Calculated properties

Formula & Space group & System & Theory & Remark & Result \\
\hline
cubic Cd3Ga2Ge3O12 & Ia-3d, #230 & (100) face & r2SCAN & may be polar & surface formation energy 1.4 J m⁻² \\
MgZnSeS & P3m1 & - & r2SCAN+rVV10 & - & crystallographic density Dx 3.69 g/cm^3; energy above the convex hull of competing phases 39 meV atom⁻¹; cohesive energy Ec 3.54 eV per atom \\
cubic BaMo2O6Sr & Fm-3m, #225 & - & r2SCAN & - & formation enthalpy -2.6 eV per atom \\
Mg2ScCr3S8 & R-3m & - & Boltzmann equation in r2SCAN+rVV10 & - & r2SCAN BTE coherent share of κ_lat at 300 K 1.94 %; r2SCAN Boltzmann-equation mean phonon linewidth relative to frequency at 300 K 0.67 % \\
tetragonal Ga2O6Sr3 & I4/mmm, #139 & - & r2SCAN & - & static relative permittivity 16 \\
rhombohedral La3O3S & R-3, #148 & - & r2SCAN & - & formation enthalpy -3.3 eV per atom \\
Ca2FeSbO6 & P21/m & - & r2SCAN & - & κ-weighted median phonon MFP (r2SCAN, BTE, 300 K) 25.5 nm; relative weight of four-phonon processes in the scattering of heat-conducting phonons at 300 K (r2SCAN Boltzmann transport) 8.2 % \\
monoclinic SbSc6Se4 & C2/m, #12 & - & r2SCAN & - & crystallographic density Dx 4.79 g/cm^3; energy above the convex hull of competing phases 111 meV atom⁻¹; cohesive energy Ec 4.82 eV per atom; density of states at the Fermi energy 0.50 per eV per atom \\